Task: estimate the r2SCAN+rVV10 result for triclinic C14H21N3OS (P-1).
Answer: H–N nearest-neighbor distance 1.01 angstrom, C–H nearest-neighbor distance 1.08 angstrom, C–O nearest-neighbor distance 1.23 angstrom, C–N nearest-neighbor distance 1.33 angstrom, minimum C–C interatomic distance 1.39 angstrom and C–S nearest-neighbor distance 1.70 angstrom